Relaxed structures from a DFT study of a Si vacancy near the interface of Al2O3 on Si(001)

They can include metastable forms and reference structures, such as a clean host or a free molecule. Learned potentials proposed many of the starting structures, and made any amorphous part.

A periodic cell (Al54H4O93Si103, charge +1, net moment 1 μB), relaxed in HSE06:
254
Lattice="10.8885 0 0 0 10.8885 0 0.0498 0.3116 31.9149" pbc="T T T"
O 1.539 4.219 0.039
O 4.088 7.297 0.136
Si 5.084 6.033 0.515
Si 0.316 5.229 0.553
Si 8 8.602 0.634
Si 2.616 3.179 0.751
Si 3.112 8.47 0.758
Si 10.536 0.915 0.929
O 9.633 2.331 0.926
Si 6.868 6.922 1.814
Si 1.436 7.024 1.824
Si 9.858 3.796 1.867
Si 9.519 9.838 1.875
Si 6.132 0.792 2.003
Si 4.111 4.41 1.987
Si 1.539 1.568 2.109
Si 4.46 9.853 2.175
Si 8.246 5.331 3.013
Si 5.378 2.791 3.177
Si 0.009 8.334 3.16
Si 8.063 0.092 3.301
Si 2.697 5.677 3.342
Si 2.821 0.093 3.395
Si 5.605 8.222 3.39
Si 0.168 2.809 3.557
Si 6.851 4.115 4.505
Si 9.546 6.847 4.457
Si 1.365 9.614 4.624
Si 4.094 1.528 4.716
Si 9.49 1.456 4.666
Si 4.125 6.944 4.681
Si 1.456 4.29 4.779
Si 6.885 9.591 4.766
Si 5.502 5.504 5.921
Si 5.487 0.131 6.029
Si 10.886 0.079 5.976
Si 8.178 2.853 5.997
Si 0.009 5.628 5.998
Si 8.268 8.184 5.988
Si 2.756 8.304 6.011
Si 2.771 2.874 6.092
Si 1.355 1.466 7.348
Si 9.55 4.226 7.34
Si 6.843 6.869 7.324
Si 6.855 1.483 7.385
Si 4.174 4.213 7.377
Si 1.403 6.948 7.374
Si 9.595 9.59 7.354
Si 4.103 9.662 7.37
Si 2.731 0.12 8.717
Si 8.236 0.092 8.698
Si 10.9 2.842 8.702
Si 5.499 2.854 8.735
Si 2.787 5.569 8.703
Si 8.204 5.56 8.722
Si 0.068 8.302 8.742
Si 5.485 8.268 8.681
Si 4.11 1.486 10.041
Si 1.404 4.2 10.035
Si 6.862 9.629 10.044
Si 9.566 1.47 10.095
Si 6.861 4.203 10.092
Si 4.14 6.921 10.081
Si 9.568 6.952 10.059
Si 1.398 9.658 10.119
Si 5.517 0.148 11.361
Si 2.743 2.824 11.394
Si 0.051 5.588 11.371
Si 2.77 8.275 11.435
Si 8.214 8.294 11.443
Si 0.033 0.122 11.489
Si 8.183 2.825 11.452
Si 5.541 5.59 11.45
Si 4.163 4.156 12.692
Si 9.55 4.266 12.708
Si 4.189 9.668 12.685
Si 1.41 1.498 12.823
Si 6.827 1.456 12.836
Si 1.384 6.911 12.784
Si 6.909 6.944 12.861
Si 9.523 9.659 12.853
Si 2.83 5.503 14.006
Si 10.85 2.924 14.059
Si 5.537 8.404 14.107
Si 2.864 10.973 14.072
Si 5.451 2.844 14.161
Si 8.287 5.553 14.223
Si 10.881 8.256 14.165
Si 8.155 11.015 14.272
Si 4.157 6.953 15.262
Si 1.446 4.179 15.356
Si 1.442 9.65 15.368
Si 9.505 1.639 15.513
Si 6.837 4.181 15.518
Si 4.109 1.461 15.562
Si 9.604 6.926 15.687
Si 6.78 9.666 15.715
Si 0.473 0.591 16.403
Si 2.157 2.275 16.555
Si 5.707 5.891 16.636
Si 2.676 8.114 16.618
Si 0.523 5.787 16.755
Si 7.964 2.721 17.022
Si 7.984 8.092 17.034
Si 5.617 0.421 17.081
O 1.577 6.995 17.166
O 6.862 6.896 17.285
O 6.989 1.371 17.494
H 0.169 0.328 17.841
H 4.925 5.336 17.755
O 3.597 8.706 17.79
O 2.157 2.355 18.218
O 0.434 5.022 18.203
O 8.287 3.351 18.449
O 8.525 8.751 18.403
O 5.227 0.365 18.716
Al 1.635 0.849 19.281
Al 1.079 3.619 19.255
O 1.522 10.029 19.295
Al 7.053 0.896 19.389
Al 3.745 8.279 19.45
O 8.811 0.616 19.606
O 2.519 4.671 19.576
O 5.451 7.631 19.598
Al 1.179 6.055 19.712
O 0.388 2.04 19.761
O 5.446 4.713 19.81
O 7.939 5.629 19.836
Al 8.673 9.65 19.934
Al 6.28 6.173 20.013
O 2.266 7.473 19.993
Al 7.639 3.786 20.112
O 10.706 7.215 20.069
O 6.598 2.298 20.298
O 6.93 10.188 20.32
Al 4.487 0.207 20.398
Al 0.88 8.774 20.352
O 2.948 1.058 20.468
Al 3.929 4.441 20.547
O 0.313 4.695 20.574
Al 9.842 1.595 20.659
Al 9.125 6.668 20.666
O 4.312 9.406 20.697
O 10.203 9.647 20.817
Al 6.053 8.729 20.96
O 9.073 3.142 21.133
O 8.095 8.133 21.077
O 4.174 3.049 21.588
O 6.138 6.627 21.773
O 5.245 0.74 21.924
Al 2.883 1.905 22.018
Al 5.878 2.504 22.037
O 6.948 4.064 22.038
O 3.435 5.505 21.989
O 10.552 0.937 22.14
Al 10.421 4.523 22.112
O 1.397 9.154 22.121
O 9.076 5.734 22.201
O 1.6 3.135 22.351
Al 10.692 10.012 22.533
Al 4.682 6.477 22.729
O 6.252 9.142 22.737
O 7.381 1.687 22.909
Al 8.35 3.136 22.934
Al 2.185 4.683 22.949
Al 8.213 8.448 22.887
Al 6.702 10.94 22.916
O 0.731 5.642 23.046
Al 7.237 5.584 23.07
O 9.999 8.289 23.176
O 2.156 0.911 23.254
O 3.997 7.954 23.277
O 8.394 10.22 23.273
Al 0.51 1.958 23.394
O 10.106 3.258 23.383
Al 2.428 8.729 23.437
O 5.246 2.73 23.927
O 5.501 5.568 23.962
Al 10.917 7.009 23.96
O 7.667 7.144 23.964
O 7.978 4.363 24.286
Al 4.979 9.182 24.268
O 10.916 10.613 24.311
O 2.961 4.19 24.449
O 5.731 10.824 24.487
O 1.472 7.824 24.64
Al 4.745 4.212 24.665
O 3.176 9.773 24.689
Al 9.242 10.416 24.829
Al 2.005 0.384 24.991
Al 4.992 1.402 25.015
O 0.982 2.074 25.201
O 10.272 6.192 25.381
O 3.362 1.532 25.593
Al 8.878 5.096 25.566
Al 7.404 7.67 25.648
O 5.718 8.294 25.647
O 8.579 9.016 25.703
Al 2.309 3.089 25.776
O 8.622 0.604 26.102
Al 1.975 8.436 26.268
O 4.529 4.375 26.442
O 5.824 1.994 26.483
O 7.748 6.105 26.472
O 1.492 10.224 26.543
O 1.832 4.892 26.672
O 9.866 4.265 26.794
O 3.466 7.444 26.756
Al 7.354 1.362 26.995
Al 3.429 5.712 27.012
Al 0.245 5.777 26.953
O 0.772 7.546 27.315
Al 8.234 9.739 27.324
Al 5.208 8.105 27.411
O 2.79 2.859 27.621
Al 4.733 2.885 27.604
O 7.257 8.284 27.687
Al 0.401 10.855 27.774
Al 9.63 2.999 27.925
O 7.932 2.647 28.014
O 9.915 9.745 27.972
O 7.041 10.899 28.06
O 10.667 1.593 28.191
Al 7.609 6.572 28.207
O 5.68 6.544 28.271
O 4.677 9.408 28.373
Al 1.916 4.256 28.639
Al 10.589 8.172 28.619
O 4.436 1.345 28.726
O 0.436 5.192 28.705
O 9.386 6.905 28.687
O 3.333 5.303 28.782
Al 2.726 1.577 28.897
O 5.579 3.779 28.905
Al 5.482 10.767 28.968
O 1.651 11.09 29.125
O 7.932 5.129 29.339
Al 7.256 3.508 29.442
Al 4.994 5.396 29.396
O 9.804 3.415 29.693
Al 9.775 5.36 29.682
O 1.727 2.818 29.767
Al 0.11 2.146 29.942
O 0.363 8.82 30.043
Al 1.168 10.177 30.608
O 5.923 10.998 30.672
O 7.154 2.483 30.859
O 5.423 5.601 31.033
H 8.382 8.598 31.132
O 0.091 0.858 31.19
O 10.3 5.909 31.235
Si 6.528 1.234 31.593
H 3.426 2.758 31.605
O 2.461 9.828 31.657

A periodic cell (Al54H4O93Si103), relaxed in HSE06:
254
Lattice="10.8885 0 0 0 10.8885 0 0.0498 0.3116 31.9149" pbc="T T T"
O 10.135 2.023 0.049
O 1.576 4.412 0.058
O 4.196 7.368 0.169
Si 7.979 9.157 0.393
Si 0.393 5.475 0.484
Si 5.203 6.119 0.513
Si 10.795 0.684 0.688
Si 2.673 3.346 0.7
Si 3.277 8.604 0.714
Si 6.92 7.325 1.667
Si 1.527 7.227 1.768
Si 6.199 0.955 1.88
Si 9.573 9.934 1.877
Si 1.58 1.674 1.975
Si 4.177 4.535 1.979
Si 9.974 4.587 2.227
Si 4.497 10.059 2.164
Si 5.45 2.914 3.13
Si 8.189 5.815 3.103
Si 0.071 8.483 3.142
Si 8.075 0.236 3.237
Si 2.727 5.812 3.283
Si 2.855 0.295 3.372
Si 0.101 2.881 3.379
Si 5.607 8.404 3.352
Si 6.872 4.312 4.46
Si 9.47 1.591 4.616
Si 4.143 7.091 4.635
Si 9.624 7.105 4.55
Si 1.412 9.788 4.59
Si 4.158 1.689 4.693
Si 1.43 4.398 4.661
Si 6.915 9.745 4.729
Si 0.013 0.237 5.93
Si 8.203 3.027 5.949
Si 5.507 5.655 5.893
Si 5.52 0.27 6.006
Si 2.768 3.007 6.024
Si 0.044 5.737 5.973
Si 8.274 8.383 6.022
Si 2.784 8.452 5.974
Si 1.376 1.6 7.314
Si 6.881 1.637 7.346
Si 4.164 4.353 7.33
Si 9.577 4.354 7.325
Si 6.861 7.002 7.307
Si 1.439 7.076 7.336
Si 4.136 9.793 7.345
Si 9.623 9.768 7.352
Si 2.747 0.24 8.684
Si 8.251 0.247 8.687
Si 0.033 2.96 8.684
Si 5.496 2.982 8.69
Si 2.802 5.698 8.684
Si 8.218 5.681 8.699
Si 0.084 8.422 8.705
Si 5.504 8.392 8.667
Si 4.127 1.598 10.012
Si 1.426 4.316 10.016
Si 9.588 7.067 10.032
Si 6.886 9.75 10.022
Si 9.589 1.592 10.089
Si 6.869 4.314 10.06
Si 4.162 7.035 10.065
Si 1.42 9.765 10.089
Si 5.528 0.253 11.339
Si 2.759 2.925 11.375
Si 8.187 2.933 11.433
Si 0.061 5.691 11.351
Si 5.553 5.689 11.432
Si 2.782 8.377 11.416
Si 8.231 8.397 11.422
Si 0.048 0.217 11.468
Si 4.182 4.246 12.681
Si 9.562 4.36 12.692
Si 4.207 9.76 12.666
Si 6.838 1.55 12.818
Si 1.426 1.586 12.803
Si 1.401 7 12.766
Si 6.928 7.032 12.84
Si 9.544 9.747 12.839
Si 10.856 3 14.041
Si 2.835 5.578 13.994
Si 2.876 0.166 14.055
Si 5.548 8.478 14.087
Si 8.161 0.204 14.248
Si 5.461 2.923 14.157
Si 8.292 5.627 14.214
Si 10.897 8.33 14.153
Si 4.174 7.018 15.246
Si 1.46 4.234 15.347
Si 1.469 9.714 15.352
Si 9.512 1.704 15.495
Si 6.854 4.241 15.526
Si 4.12 1.528 15.556
Si 9.623 6.985 15.669
Si 6.796 9.729 15.693
Si 0.477 0.644 16.376
Si 2.162 2.321 16.553
Si 5.715 5.951 16.633
Si 2.692 8.166 16.61
Si 0.535 5.832 16.75
Si 7.97 2.751 17.032
Si 8.003 8.143 17.007
Si 5.619 0.462 17.069
O 1.582 7.05 17.12
O 6.87 6.966 17.249
O 6.992 1.401 17.486
H 0.166 0.359 17.807
H 4.94 5.403 17.763
O 3.605 8.713 17.808
O 2.144 2.365 18.215
O 0.462 5.055 18.191
O 8.549 8.774 18.378
O 8.306 3.348 18.466
O 5.222 0.377 18.698
Al 1.615 0.836 19.28
Al 1.046 3.609 19.258
O 1.464 10.019 19.283
Al 7.047 0.873 19.391
Al 3.737 8.236 19.46
O 8.8 0.588 19.605
O 2.478 4.643 19.634
O 5.43 7.57 19.642
O 0.362 2.022 19.738
O 5.388 4.679 19.817
Al 1.15 6.028 19.756
O 7.908 5.583 19.864
Al 8.656 9.618 19.936
O 2.241 7.452 19.983
Al 7.646 3.743 20.145
Al 6.248 6.11 20.087
O 10.681 7.188 20.094
O 6.587 2.269 20.3
O 6.914 10.146 20.28
Al 0.853 8.756 20.357
Al 4.474 11.086 20.39
O 2.926 1.034 20.467
O 0.233 4.662 20.55
Al 3.896 4.396 20.594
Al 9.837 1.554 20.662
Al 9.108 6.612 20.701
O 4.297 9.395 20.669
O 10.171 9.607 20.827
Al 6.032 8.716 20.953
O 8.064 8.084 21.077
O 9.066 3.09 21.154
O 4.154 2.994 21.62
O 6.122 6.534 21.831
O 5.247 0.689 21.916
Al 2.842 1.865 22.036
O 3.413 5.45 22.033
O 10.557 0.888 22.119
Al 5.863 2.449 22.066
O 6.933 4.002 22.056
Al 10.416 4.446 22.127
O 1.377 9.122 22.118
O 9.066 5.668 22.224
O 1.555 3.092 22.347
Al 10.66 9.965 22.543
O 6.227 9.093 22.724
Al 4.667 6.403 22.789
O 7.373 1.624 22.909
Al 8.181 8.384 22.901
Al 6.68 10.885 22.948
Al 8.337 3.072 22.96
Al 2.171 4.613 22.996
O 0.718 5.578 23.038
Al 7.215 5.514 23.114
O 9.976 8.226 23.177
O 2.141 0.868 23.279
O 3.98 7.9 23.27
O 8.361 10.15 23.299
Al 0.479 1.869 23.438
O 10.089 3.184 23.406
Al 2.409 8.679 23.434
O 5.243 2.645 23.965
O 5.478 5.481 24.017
Al 10.888 6.934 23.966
O 7.644 7.083 23.981
O 7.963 4.286 24.304
Al 4.954 9.119 24.284
O 10.857 10.599 24.285
O 2.953 4.087 24.467
O 5.71 10.759 24.5
O 1.453 7.76 24.616
Al 4.728 4.117 24.725
O 3.173 9.725 24.67
Al 9.211 10.336 24.861
Al 2.002 0.325 25.026
Al 4.969 1.325 25.07
O 0.969 2.009 25.235
O 10.261 6.085 25.371
O 3.338 1.466 25.645
Al 8.882 4.984 25.593
O 5.695 8.201 25.637
Al 7.39 7.582 25.683
O 8.569 8.929 25.74
Al 2.284 3.038 25.85
O 8.611 0.517 26.129
Al 1.932 8.325 26.27
O 5.794 1.879 26.54
O 4.494 4.238 26.502
O 7.737 5.993 26.475
O 1.4 10.106 26.472
O 1.84 4.809 26.658
O 9.908 4.15 26.788
O 3.431 7.325 26.764
Al 7.336 1.252 27.034
Al 0.257 5.643 26.952
Al 3.419 5.597 27.1
O 0.736 7.416 27.268
Al 5.163 7.99 27.396
Al 8.216 9.619 27.388
O 2.703 2.781 27.703
Al 4.712 2.759 27.698
O 7.22 8.154 27.686
Al 0.373 10.759 27.784
O 7.95 2.583 27.941
Al 9.671 2.854 27.91
O 9.904 9.609 28.04
O 7.009 10.785 28.093
O 5.623 6.406 28.238
Al 7.568 6.436 28.215
O 10.639 1.454 28.301
O 4.629 9.318 28.305
Al 10.601 8.017 28.608
O 4.353 1.254 28.742
O 0.447 5.12 28.735
O 9.352 6.787 28.676
Al 1.884 4.123 28.786
Al 2.625 1.469 28.944
O 3.341 5.147 28.865
O 5.624 3.624 28.994
Al 5.395 10.666 28.982
O 1.753 10.853 28.954
O 7.856 5.035 29.389
Al 5.045 5.253 29.435
Al 7.361 3.302 29.489
O 9.71 3.395 29.619
Al 9.73 5.267 29.676
O 1.614 2.674 29.877
O 0.577 8.506 29.98
Al 10.808 2.12 30.277
Al 1.356 9.928 30.431
O 7.352 2.019 30.701
O 5.734 10.802 30.682
O 0.352 0.398 31.071
O 5.469 5.635 31.051
H 8.635 8.784 31.126
O 10.248 5.879 31.234
Si 6.812 0.735 31.537
H 3.486 3.014 31.513
O 2.701 9.803 31.465

A periodic cell (Al54H4O93Si103), relaxed in HSE06:
254
Lattice="10.8885 0 0 0 10.8885 0 0.0498 0.3116 31.9149" pbc="T T T"
O 4.077 7.388 0.106
Si 7.951 9.141 0.404
Si 0.341 5.303 0.525
Si 5.128 6.171 0.492
Si 2.672 3.304 0.72
Si 3.127 8.559 0.768
O 9.668 2.431 0.909
Si 10.551 0.997 0.954
Si 6.918 7.237 1.657
Si 9.878 3.9 1.846
Si 1.442 7.11 1.809
Si 6.148 0.913 1.903
Si 9.53 9.95 1.898
Si 4.158 4.534 1.974
Si 1.573 1.692 2.072
Si 4.467 9.972 2.167
Si 8.246 5.529 2.907
Si 5.401 2.874 3.132
Si 0.018 8.432 3.143
Si 8.03 0.209 3.279
Si 2.708 5.764 3.323
Si 2.828 0.207 3.374
Si 5.619 8.337 3.351
Si 0.176 2.9 3.536
Si 6.87 4.249 4.421
Si 9.557 6.947 4.432
Si 9.489 1.543 4.638
Si 4.147 7.042 4.643
Si 1.377 9.716 4.598
Si 4.117 1.631 4.69
Si 6.895 9.687 4.748
Si 1.469 4.374 4.76
Si 8.189 2.975 5.942
Si 5.515 5.591 5.88
Si 5.497 0.222 6.007
Si 10.887 0.169 5.952
Si 0.019 5.716 5.97
Si 8.271 8.273 5.967
Si 2.775 8.4 5.977
Si 2.782 2.955 6.073
Si 1.365 1.545 7.328
Si 6.872 1.586 7.342
Si 4.189 4.298 7.347
Si 9.563 4.312 7.316
Si 6.853 6.947 7.299
Si 1.42 7.036 7.34
Si 4.118 9.748 7.35
Si 9.604 9.673 7.331
Si 2.738 0.195 8.698
Si 8.244 0.181 8.666
Si 0.019 2.918 8.68
Si 5.51 2.934 8.708
Si 2.798 5.649 8.675
Si 8.212 5.637 8.7
Si 5.496 8.344 8.659
Si 0.079 8.379 8.717
Si 4.124 1.558 10.018
Si 1.419 4.272 10.011
Si 9.582 7.022 10.036
Si 6.876 9.705 10.017
Si 9.577 1.54 10.075
Si 6.874 4.272 10.072
Si 4.152 6.992 10.06
Si 1.41 9.725 10.1
Si 5.526 0.212 11.341
Si 2.755 2.889 11.375
Si 8.192 2.889 11.435
Si 0.061 5.651 11.352
Si 5.55 5.653 11.431
Si 2.78 8.338 11.418
Si 8.226 8.36 11.42
Si 0.042 0.184 11.47
Si 4.176 4.214 12.68
Si 9.563 4.322 12.693
Si 4.203 9.726 12.668
Si 6.837 1.514 12.82
Si 1.422 1.555 12.805
Si 1.397 6.966 12.768
Si 6.922 7.001 12.841
Si 9.537 9.715 12.838
Si 10.86 2.973 14.046
Si 2.837 5.552 13.996
Si 2.875 0.137 14.058
Si 5.546 8.451 14.091
Si 5.461 2.895 14.153
Si 8.294 5.601 14.21
Si 10.893 8.304 14.153
Si 8.163 0.176 14.254
Si 1.46 4.216 15.349
Si 4.172 6.994 15.252
Si 1.463 9.689 15.356
Si 9.516 1.68 15.5
Si 6.853 4.22 15.517
Si 4.121 1.505 15.556
Si 9.62 6.964 15.672
Si 6.796 9.705 15.698
Si 0.484 0.626 16.385
Si 2.165 2.306 16.551
Si 5.72 5.93 16.631
Si 2.689 8.145 16.612
Si 0.534 5.816 16.75
Si 7.975 2.743 17.022
Si 8.002 8.126 17.018
Si 5.626 0.447 17.068
O 1.586 7.027 17.147
O 6.873 6.941 17.268
O 6.999 1.391 17.49
H 0.18 0.357 17.823
H 4.943 5.381 17.758
O 3.6 8.715 17.804
O 2.143 2.366 18.217
O 0.452 5.045 18.198
O 8.544 8.766 18.393
O 8.304 3.35 18.457
O 5.234 0.372 18.703
Al 1.627 0.844 19.277
Al 1.062 3.616 19.257
O 1.49 10.026 19.302
Al 7.058 0.885 19.383
Al 3.742 8.258 19.457
O 8.813 0.602 19.61
O 2.498 4.659 19.609
O 5.442 7.599 19.626
Al 1.165 6.045 19.73
O 0.384 2.031 19.77
O 5.414 4.695 19.813
O 7.924 5.604 19.849
Al 8.671 9.634 19.939
O 2.256 7.464 19.994
Al 7.65 3.76 20.125
Al 6.265 6.138 20.052
O 10.694 7.205 20.083
O 6.598 2.282 20.296
O 6.928 10.169 20.301
Al 4.49 0.205 20.388
Al 0.868 8.766 20.365
O 2.945 1.048 20.46
Al 3.912 4.418 20.572
O 0.272 4.683 20.563
Al 9.846 1.568 20.673
Al 9.117 6.64 20.68
O 4.309 9.403 20.681
O 10.188 9.629 20.837
Al 6.047 8.726 20.954
O 9.073 3.112 21.145
O 8.081 8.107 21.079
O 4.169 3.02 21.603
O 6.134 6.572 21.805
O 5.25 0.712 21.92
Al 2.869 1.882 22.023
Al 5.875 2.473 22.048
O 6.944 4.028 22.044
O 3.428 5.475 22.016
Al 10.421 4.497 22.122
O 1.385 9.126 22.135
O 10.545 0.911 22.157
O 9.071 5.702 22.209
O 1.588 3.119 22.35
Al 10.675 9.981 22.557
O 6.244 9.113 22.73
Al 4.679 6.436 22.764
O 7.383 1.651 22.906
Al 8.35 3.1 22.943
Al 8.198 8.409 22.898
Al 6.698 10.909 22.933
Al 2.184 4.651 22.981
Al 7.228 5.543 23.089
O 0.731 5.615 23.052
O 9.987 8.247 23.185
O 2.14 0.891 23.259
O 3.986 7.92 23.28
O 8.387 10.178 23.29
Al 0.506 1.934 23.41
O 10.106 3.234 23.392
Al 2.416 8.696 23.453
O 5.244 2.68 23.941
O 5.492 5.516 23.992
Al 10.909 6.973 23.979
O 7.657 7.103 23.974
O 7.975 4.32 24.289
Al 4.965 9.149 24.278
O 10.902 10.567 24.326
O 2.959 4.14 24.47
O 5.726 10.785 24.493
Al 4.742 4.155 24.7
O 1.461 7.794 24.659
O 3.178 9.759 24.669
Al 9.227 10.366 24.857
Al 1.994 0.345 25.003
Al 4.979 1.355 25.037
O 0.972 2.04 25.211
O 10.27 6.141 25.391
O 3.345 1.49 25.604
Al 8.882 5.036 25.573
O 5.699 8.229 25.636
Al 7.388 7.607 25.668
O 8.551 8.965 25.724
Al 2.299 3.05 25.814
O 8.611 0.568 26.1
Al 1.947 8.363 26.312
O 5.81 1.932 26.501
O 4.525 4.292 26.477
O 7.738 6.028 26.47
O 1.473 10.158 26.552
O 1.836 4.847 26.686
O 9.877 4.203 26.789
O 3.444 7.362 26.759
Al 7.334 1.283 27.012
Al 0.244 5.709 26.972
Al 3.441 5.638 27.063
O 0.743 7.481 27.346
Al 5.185 8.019 27.399
Al 8.196 9.646 27.363
O 2.752 2.807 27.649
Al 4.731 2.805 27.655
O 7.221 8.18 27.688
Al 0.376 10.779 27.793
Al 9.614 2.931 27.911
O 7.923 2.586 27.986
O 9.884 9.668 27.989
O 7.001 10.811 28.061
O 10.645 1.526 28.189
O 5.646 6.43 28.238
Al 7.576 6.452 28.217
O 4.622 9.341 28.3
O 4.389 1.267 28.689
Al 1.905 4.195 28.692
O 0.424 5.131 28.72
O 9.346 6.82 28.695
Al 10.554 8.096 28.658
O 3.344 5.212 28.825
Al 2.694 1.517 28.92
O 5.59 3.659 28.994
Al 5.411 10.677 28.974
O 1.609 11.037 29.139
O 7.899 5 29.366
Al 5.02 5.299 29.432
Al 7.29 3.299 29.525
O 9.785 3.356 29.679
Al 9.744 5.282 29.693
O 1.7 2.755 29.803
Al 0.078 2.084 29.943
O 0.357 8.776 30.052
Al 1.109 10.158 30.641
O 7.331 2.023 30.731
O 5.703 10.826 30.671
O 5.442 5.675 31.036
H 8.613 8.812 31.114
O 0.061 0.841 31.215
O 10.291 5.908 31.209
Si 6.781 0.723 31.57
H 3.478 2.892 31.573
O 2.422 9.888 31.678
O 1.638 4.644 31.91
